First-principles data

Calculations on acetone adsorbed on model SiOCH: methylated a-SiO2, 2.8 Si-CH3 nm⁻², 1.4 OH nm⁻² (1.45 nm² supercell) with transition-state theory on HSE06-D3(BJ)//r2SCAN+rVV10 (remark: not checked against measurements; one patch of a glass that a learned potential made; the slab may have a lower form) yield an activation energy of non-dissociative desorption at 250 °C (Arrhenius) of 0.76 eV, a log10 of the rate coefficient for molecular desorption in s⁻¹ at 150 °C of 7.8, a log10 of the rate coefficient for molecular desorption in s⁻¹ at 250 °C of 9.5, a log10 of the rate coefficient for molecular desorption in s⁻¹ at 350 °C of 10.7 and a log10 of the rate coefficient for molecular desorption in s⁻¹ at 450 °C of 11.5.